SiCl on Rh(211), 1.07 nm² cell | rev-vdW-DF2 (remark: the surface itself rearranges; a forced packing, past saturation) | WF at 12.2 per nm² 5.14 eV | adsorbate Bader charge, averaged over the adlayer, at 12.2 adsorbates/nm² 0.70 e
MoSi$_2$ (molybdenum disilicide) (space group I4/mmm, No. 139), Co dopant on a Mo site (CoMo) | RPBE (remark: it's magnetic in only some functionals) | local magnetic moment of the Co defect atom, positive when parallel to the cell's total moment 0.86 μB
amorphous InGaZnO$_4$ (a-InGaZnO$_4$), Zn atom (bonded to 4 O; 3.94 Å from the defect) at an O vacancy (charge 0; the missing O was bonded to 2 In, 1 Ga and 1 Zn; nearest metals In at 2.1 Å, Zn at 2.2 Å, In at 2.3 Å, Ga at 2.4 Å and Zn at 3.3 Å) | DFT-r2SCAN (remark: not checked against measurements; a learned potential made the glass; with the core hole its sign may differ) | ΔE$_B$(Zn 1s, initial state) with respect to the pristine-film Zn average 0.19 eV | initial-state zinc 1s core-electron binding energy minus that of the same atom without the defect 0.12 eV
ZrSi$_2$ (zirconium disilicide) (space group Cmcm, No. 63), Ge dopant on a Zr site (GeZr) | RPBE (remark: not checked against measurements) | E$_f$ − E$_f$,min for Ge sites, Zr-rich limit bounded by zero native defect formation energy 4.46 eV | E$_f$ − E$_f$,min for Ge sites, Si-rich limit bounded by zero native defect formation energy 0.03 eV | relative formation energy of Ge (most stable site = 0) at chemical potentials midway between the two limits 2.25 eV
gas-phase reaction YCp2(SiH3) → YCp2 + SiH3 | r²SCAN-D4//PBE0-D3(BJ) (remark: not checked against measurements) | BDE at 298 K 256.7 kJ/mol
monoclinic zirconia, Si–Ti complex (SiZr–TiZr), charge 0, C1 symmetry, local vibrational mode: the 2nd highest of 3, mainly a stretch of O-Si | DFT-r2SCAN (remark: its lab check passed, but had no case like this; the structure may be metastable in r2SCAN) | harmonic vibrational frequency shift on substituting ³⁰Si for the defect's ²⁸Si -5.1 cm^-1 | harmonic isotopic shift on replacing ¹⁶O with ¹⁸O at a site 1.66 Å from the defect's Si -18.5 cm^-1
non-crystalline In-Zn oxide of metal composition In:Zn = 1:3, Zn atom (bonded to 4 O; to 5 O without the defect; 2.41 Å from the defect) at an O vacancy holding two H (charge +2; as one H on metal and a hydroxyl; the missing O was bonded to 1 In and 3 Zn; nearest metals Zn at 2.0 Å, Zn at 2.3 Å, Zn at 2.4 Å, In at 2.4 Å and Zn at 3.2 Å) | DFT-r2SCAN (remark: not checked against measurements; a learned potential made the glass; without the cell's charged background, about 0.2 eV higher per unit of positive charge; with the core hole its sign may differ) | ΔE$_B$(Zn 1s, initial state) with respect to the pristine-film Zn average 0.52 eV | initial-state zinc 1s core-electron binding energy minus that of the same atom without the defect 0.30 eV
transition state of the gas-phase oxidative addition Ru(PhEt) + H2O → RuH(PhEt)(OH), singlet path; PhEt: ethylbenzene | ωB97X-D3(BJ) | length of the breaking O–H bond 1.24 Å | MBO of the breaking O–H bond 0.46 | forming Ru–O bond length 2.10 Å | Mayer's bond order for the nascent ruthenium-oxygen bond 0.43 | forming Ru–H bond length 1.67 Å | Mayer's bond order for the nascent ruthenium-hydrogen bond 0.56
α-quartz silica, Al–Cu complex (Al$_{\mathrm{Si}}$–Cu$_{\mathrm{i}}$), charge 0, C1 symmetry, local vibrational mode: the only one, mostly of atoms other than the defect's Al, in a phonon gap | DFT-r2SCAN (remark: its lab check passed, but had no case like this) | harm. freq. 999 cm^-1 | ω$_{harm}$ (¹⁶O→¹⁸O, one O at 1.78 Å from defect Al) 966 cm^-1
gas-phase reaction SiI3OCH3 → SiHI3 + HCHO | rev-vdW-DF2//PBE0-D3(BJ) (remark: not checked against measurements) | molar enthalpy of reaction at 298 K 182.0 kJ/mol
pristine CoSi$_2$(111) terminated by a complete Si–Co–Si triple layer, C atom (bonded to O and Co; C-O 1.14 Å, C-Co 1.75 Å) of intact adsorbed Co(CO)3(NO), coverage 0.91 per nm² | r²SCAN ΔSCF on r²SCAN+rVV10 geometries (remark: its lab check passed, but had no case like this; at best metastable, as a reacted form is lower) | C 1s BE (vs. E$_F$, one-point calibration to experiment) 286.50 eV
pre-reaction complex of the gas-phase silylation RhCl(CO)$_2$ + SiHCl$_3$ → Rh(SiCl$_3$)(CO)$_2$ + HCl, singlet | ωB97X-D3(BJ) | molar entropy at 298 K and 1 bar referenced to the isolated reactants -165.5 J/(mol K) | additional inter-reactant Rh–Cl bond distance 2.47 Å | Mayer bond index of the additional Rh–Cl bond joining the two reactants 0.36 | overall charge on the first reactant's atoms by Hirshfeld (stockholder) partitioning -0.14 e
gaseous W(C6H6)(CO)3⁻, anion of: (benzene)tricarbonyltungsten | ωB97M-V//ωB97X-D3(BJ) | spin multiplicity of the lowest electronic state 2
a-InGaZnO (In:Ga:Zn = 10:1:1), In atom (bonded to 5 O at 2.07 to 2.27 Å), defect-free, quenched sample 3 | r²SCAN with semicore states (remark: such values missed their lab check, which had only other elements; a learned potential made the glass; the sign means little, as η is near 1) | ¹¹⁵In nuclear quadrupole coupling constant (C_Q) 297 MHz
formation of Mo(SiH₃)₂(CO)₅ from Mo(CO)₅ and Si₂H₆ by gas-phase oxidative addition | ωB97X-D3(BJ) (remark: the bond is only partly broken in the product) | Si···Si separation in the product (cleaved bond) 2.72 Å | MBO(Si···Si) in the product, broken bond 0.35 | length of the newly formed Mo–Si bond in the product 2.60 Å | Mayer bond index for the Mo-Si bond formed in the product 0.63 | Hirshfeld charge at the Mo center of the product 0.16 e
one He atom on free-standing monolayer 1T-HfS2 with one S vacancy in the upper face, at the transition state for passing through | r²SCAN+rVV10 | height above the sheet's mid-plane -1.05 Å | off-center distance from the middle of the defect, parallel to the surface 0.00 Å | partial charge on He (Bader) -0.09 e | minimum interatomic distance d$_{min}$ between guest helium and the sheet's sulfur 2.27 Å | minimum interatomic distance d$_{min}$ between guest helium and the sheet's hafnium 2.56 Å | pore expansion (mean in-plane displacement of the nearest atoms away from the guest) 0.01 Å